First-principles data

Q: What does DFT (r2SCAN) give for Ag₃CuS₂ [#88] ((001) biaxial strain, ε = +1.6%) (remark: doubtful)?
A: The direction-averaged hole mass mh (harmonic mean) is 0.715 m₀.

Task: estimate the r2SCAN+D3(BJ) result for In₃Al₃Se₂Te₄ [#8].
Answer: V/N 32.1 Å³ per atom

Q: What does DFT (r2SCAN) give for La2Ir4GeSi3 [P-4m2] (-1.2% biaxial strain in the (001) plane)?
A: The a is 4.178 Å, the c-axis length is 10.12 Å, the density ρ is 11.32 g/cm³, the average distance from each atom to its closest neighbor is 2.596 Å, the shortest Si nearest-neighbour distance is 2.444 Å and the longest Si bond length in the first coordination shell is 2.482 Å.

Task: estimate the DFT-PBEsol result for Li2ZnGeSe4 [I-42m] (on the lattice of Li2ZnGeS4) (remark: doubtful).
Answer: me* 0.25 m₀

Q: What does OFR2 give for Ti₇Mn₂ [#12] (+1.6% equibiaxial strain in (001), other strain components zero)?
A: The electronic DOS in a window of about ±0.2 eV centered on the Fermi energy is 0.983 states/eV per atom, the strain energy per atom is 7.604 meV/atom and the mean in-plane stress σ∥ (positive = tensile) is 5.046 GPa.

Q: What does DFT (LDA) give for SrHfSb₂O₈ [#147] (at the lattice parameters of SrHfP₂O₈)?
A: The me* is 0.40 m₀.

Q: What does DFT-PBEsol give for Ti₄NiGaN₂ [#187]?
A: The electronic DOS in a window of about ±0.2 eV centered on the Fermi energy is 0.708 states/eV per atom.

Q: What does hybrid DFT (HSE06) give for ordered Zr₀.₂₅Ti₀.₇₅O₂ [#6] (under uniaxial strain of -1.2% in the [010] direction)?
A: The theoretical smallest valence-to-conduction band gap at the same k-point is 4.316 eV.